Computed values

We ran r2SCAN+rVV10 on NiSb₂Sr₂ (space group C2/m) and found that its unscreened Drude plasma frequency ħω_p is 2.29 eV, its minimum unscreened plasma energy over polarizations is 0.94 eV, its lowest-energy plasmon is 12.67 eV, its solar absorptance α_s (opaque) is 60 %, its luminous transmittance of a 10 nm thick film is 41 % and its hyperbolic bandwidth is 0.29 eV.

We ran r2SCAN+U on CaCrF5 (space group C2/c) and found that its K/μ is 2.29, its longitudinal sound velocity is 6.40 km s⁻¹, its transverse sound velocity is 3.37 km s⁻¹, its mean sound velocity v_m is 3.76 km s⁻¹, its T_D is 463 K and its minimum lattice thermal conductivity κ_min is 1.3 W/m·K.

We ran r²SCAN on CoHfIr (space group Imma) and found that its avg. Im ε_inter for λ from 800 to 2500 nm is 45.

We ran r2SCAN+rVV10 on CsNaMnS3 (space group Cmcm) and found that its total magnetic moment per atom is 0.50 μB/atom.

We ran r²SCAN on IrRh₂Zn₅ (space group I4/mmm) and found that its ε_2 at 0.5 eV excluding the intraband (Drude) term is 64, its ε_2 at 0.75 eV excluding the intraband (Drude) term is 56, its ε_2 at 1 eV excluding the intraband (Drude) term is 45, its ε_2 at 1.25 eV excluding the intraband (Drude) term is 29, its ε_2 at 1.5 eV excluding the intraband (Drude) term is 20 and its ε_2 at 2 eV excluding the intraband (Drude) term is 21.

We ran r²SCAN on Sc2Rh3Pt3 (space group Pmmm) and found that its unscreened Drude plasma frequency ħω_p is 5.70 eV, its minimum unscreened plasma energy over polarizations is 5.56 eV, its lowest-energy plasmon is 11.59 eV, its LSPR quality factor −ε′/ε″ (λ = 633 nm) is 0.39, its solar absorptance α_s (opaque) is 37 % and its luminous transmittance of a 10 nm thick film is 25 %.

When F₁₁PrZr₂ (space group Ibam) is calculated with r2SCAN shifted to the HSE06 gap, the static refractive index n(0) is 1.50, the electronic dielectric constant is 2.24, the real part of the complex refractive index at 589 nm is 1.51, the optical birefringence (λ → ∞) is 0.014, the optical anisotropy Δn (589 nm) is 0.015 and the Abbe number is 79.

We ran r²SCAN on Sc12Co6Pd (space group Im-3) and found that its bulk elastic modulus is 76 GPa.

When Na6TiI8 (space group R-3m) is calculated with r2SCAN+U+rVV10, the energy above the ground-state hull is 10 meV atom⁻¹, the density ρ is 3.91 g/cm3 and the E_form (SOC) is -1.356 eV per atom.

When Ca₃I₈Mn (space group R-3m) is calculated with r2SCAN+U+rVV10, the electron DOS effective mass is 0.70 m_e, the N_c at 300 K is 1.5e+19 per cm³, the spacing of the two lowest conduction bands in the spin channel of the CBM is 0.13 eV, the hole effective mass m_p* is 1.6 m_e, the valence band DOS mass is 2.3 m_e and the VB effective density of states at 300 K is 8.8e+19 per cm³.

When B₂Ir₅SiZn₂ (space group P4/mbm) is calculated with r²SCAN, the reflectivity for light of wavelength 450 nm is 44 %, the reflectivity for light of wavelength 550 nm is 48 %, the reflectivity for light of wavelength 633 nm is 48 % and the reflectivity for light of wavelength 650 nm is 47 %.

We ran r²SCAN on Cr₄Fe (space group C2/m) and found that its G is 118 GPa, its elastic modulus (E) is 271 GPa, its Poisson ratio is 0.15, its density ρ is 7.04 g/cm3, its bulk modulus under hydrostatic loading is 129 GPa and its universal anisotropy index A^U is 0.01.